{"formula": "tetragonal TiSrO₃", "case": "osmium dopant on a titanium site, charge +3, spin 1/2, about C1 symmetry, nucleus: Ti with 6 O at 1.86 to 2.11 Å, 4.0 Å from the atom with the most spin, mean of 2 alike", "xc": "HSE06", "remark": "some of the distortion may be the host's own", "site spin magnetisation (Voronoi-cell integration) [electrons]": 0.000}